substrate-free Hf₀.₅Zr₀.₅O₂ film 6 cation layers thick, cut parallel to the (001) plane of the monoclinic P21/c crystal, Hf and Zr alternating by plane, 2×1 in-plane cell, bare surfaces, substitutional Be on Hf (1) and O vacancies (1) per 53 Å² cell, dopants in the middle of the film by PBEsol on r2SCAN+rVV10 geometries (remark: not checked against measurements; its sign can depend on which middle layer the dopants took) => vacuum-level shift on doping at the face where the level was initially higher minus that at the face where it was initially lower 0.29 eV